Compound, Space group, System, Theory, Remark, Result
HfNb3N4, Imm2, +2% biaxial strain in the (100) plane, PBE, -, volume 11 Å³ per atom
GeTiO4, "P312, #149", -1% equibiaxial strain in (0001), HSEsol, -, theoretical band gap 5.7 eV
Sn4SSe3, Cc, -, r2SCAN+rVV10, "doubtful: the k-mesh, or the interpolation on it, may be too coarse", energy relative to the Pm order -0.261 meV/atom
EuSmCo10, "Pmmm, #47", -, PBE+U, -, lattice constant a 3.923 Å; lattice constant b 5.013 Å; lattice constant c 8.691 Å
VPtSe4, "P-3m1, #164", -, PBE+D3(BJ), -, volume 20 Å³ per atom
NbTaRuCo5, "Pmm2, #25", -, r²SCAN, -, density of states within about 0.2 eV of the Fermi level 0.796 states/eV per atom
Fe, Fm-3m, -, r²SCAN, doubtful, density of states within about 0.2 eV of the Fermi level 1.593 states/eV per atom; mean Fermi velocity 3.789 10⁵ m/s
cubic perovskite yttrium monoaluminate, -, -, LDA, -, theoretical band gap 2.8 eV
Fe4CoNi5, "P4/mmm, #123", at the lattice parameters of Fe4CoPt5, PBEsol, -, net magnetic moment 1.7 μB per atom
TiO2-II, Pbcn, -1% biaxial strain in the (100) plane, PET-MAD-S 1.6 (machine-learned potential), -, "energy relative to the unstrained cell 1.952 meV/atom; mean in-plane stress, positive in tension -3.030 GPa"
TiTaNbRu3, "Pmm2, #25", under 4 GPa pressure, r²SCAN, -, density of states within about 0.4 eV of the Fermi level 0.733 states/eV per atom
ordered SnHf0.5Zr0.5O3, "P4/mmm, #123", -, r²SCAN, -, density 7.088 g/cm³; mean distance to the nearest neighbour 2.234 Å; lattice constant a 4.134 Å; lattice constant c 8.270 Å; mean distance from the Sn site to its 12 nearest neighbours 2.923 Å